Computed values

Task: estimate the DD-PBE0 on HSE06 geometries result for substitutional Ga on the Si site neighboring substitutional S on the O site in α-quartz silica (charge 0, spin 1/2, about C1 symmetry, nucleus: S with 1 Si at 2.12 Å and 1 Ga at 2.34 Å, part of the defect and with the most spin).
Answer: ³³S nuclear quadrupole coupling constant -38.7 MHz and local spin population from Voronoi analysis 0.875 electrons

Q: What does DD-PBE0 on HSE06 geometries give for substitutional S on the C site in 4H-silicon carbide (4H polytype, charge +1, spin 1/2, on the hexagonal site of C, about Cs symmetry, nucleus: S with 4 Si at 2.18 to 2.31 Å, part of the defect, 2.31 Å from the atom with the most spin)?
A: The ³³S nuclear quadrupole coupling constant is 5.01 MHz and the local spin population from Voronoi analysis is 0.025 electrons.